First-principles data

With r2SCAN, we obtain for orthorhombic AlAuSSe [No. 24] a CBM effective mass of 0.21 mₑ.
Calculations on Cs2Ag2SiC3 [Pmm2] with PBEsol yield a CBM effective mass of 0.58 mₑ.
Calculations on rhombohedral ordered ZnS<sub>0.6</sub>Te<sub>0.4</sub> [No. 160] with PBEsol yield a CBM effective mass of 0.12 mₑ.
With PBEsol+D3(BJ), we obtain for NaClF6 [R-3] (remark: doubtful) a CBM effective mass of 1.98 mₑ.
Calculations on monoclinic NbTaCa<sub>4</sub>N<sub>6</sub> [No. 5] with rVV10 yield a CBM effective mass of 0.42 mₑ.
With SOGGA, we obtain for rhombohedral Zn<sub>3</sub>Mg<sub>2</sub>S<sub>2</sub>Se<sub>3</sub> [No. 160] a CBM effective mass of 0.15 mₑ.
With r2SCAN, we obtain for trigonal Pb<sub>6</sub>STe<sub>5</sub> [No. 164] (remark: doubtful) a CBM effective mass of 0.19 mₑ.
Calculations on tetragonal Ac<sub>2</sub>SrS<sub>2</sub>H<sub>4</sub> [No. 139] with PBEsol+D3(BJ)+SOC yield a CBM effective mass of 0.76 mₑ.